First-principles data

r²SCAN+rVV10 shifted to the HSE06 gap run on InAlP2Se8 (space group P222) finished: refractive index at 589 nm (along a) = 2.54, refractive index at 589 nm (along b) = 2.54, refractive index at 589 nm (along c) = 2.42
r²SCAN+rVV10 shifted to the HSE06 gap run on CsLi2SeBr (space group I4mm) finished: refractive index at 589 nm (across c) = 1.93, refractive index at 589 nm (along c) = 1.94